Task: estimate the PBEsol result for the sodium copper sulfide NaCuS (P6_3/mmc).
Answer: c13 19.23 GPa, c33 49.52 GPa, c44 17.39 GPa, Poisson's ratio νH in the Hill approximation 0.274, longitudinal sound velocity vl (polycrystalline) 4.903 km s⁻¹ and shear sound speed (polycrystalline) 2.738 km s⁻¹

Q: What does PBEsol give for Al7As5Sb2 (R3m)?
A: The c13 is 34.90 GPa, the c33 is 129.3 GPa, the c44 is 30.86 GPa, the Poisson's ratio νH in the Hill approximation is 0.270, the Vickers hardness HV from an empirical formula is 5.361 GPa and the longitudinal sound velocity vl (polycrystalline) is 5.377 km s⁻¹.

Q: What does PBEsol give for Ga5P4Sb (I-4)?
A: The c13 is 53.98 GPa, the c33 is 121.6 GPa, the c44 is 60.26 GPa, the Poisson's ratio νH in the Hill approximation is 0.242, the Vickers hardness HV from an empirical formula is 7.197 GPa and the longitudinal sound velocity vl (polycrystalline) is 5.525 km s⁻¹.

Q: What does rVV10 give for the indium tin oxide InSnO3 (P-31m)?
A: The c13 is 49.62 GPa, the c33 is 100.7 GPa, the c44 is 12.27 GPa, the Poisson's ratio νH in the Hill approximation is 0.357, the longitudinal sound velocity vl (polycrystalline) is 4.602 km s⁻¹ and the shear sound speed (polycrystalline) is 2.172 km s⁻¹.

Q: What does PBEsol give for the barium manganese arsenide BaMnAs (P4/nmm)?
A: The c13 is 14.56 GPa, the c33 is 30.26 GPa, the c44 is 5.36 GPa, the max. atomic spin moment ms is 1.904 μB and the Poisson's ratio νH in the Hill approximation is 0.280.

Q: What does PBEsol give for Al4As3P (I-42m)?
A: The c13 is 57.39 GPa, the c33 is 112.5 GPa, the c44 is 53.22 GPa, the Poisson's ratio νH in the Hill approximation is 0.271, the Vickers hardness HV from an empirical formula is 6.175 GPa and the longitudinal sound velocity vl (polycrystalline) is 6.201 km s⁻¹.

Task: estimate the PBEsol result for the indium gallium aluminum nitride InGa3AlN5 (R3m).
Answer: c13 87.90 GPa, c33 374.4 GPa, c44 73.82 GPa, Poisson's ratio νH in the Hill approximation 0.282, Vickers hardness HV from an empirical formula 13.54 GPa and longitudinal sound velocity vl (polycrystalline) 7.108 km s⁻¹

Task: estimate the PBEsol result for the sodium rhodium sulfide NaRhS2 (P-3m1).
Answer: c13 41.65 GPa, c33 96.81 GPa, c44 28.28 GPa, Poisson's ratio νH in the Hill approximation 0.284, longitudinal sound velocity vl (polycrystalline) 5.242 km s⁻¹ and shear sound speed (polycrystalline) 2.880 km s⁻¹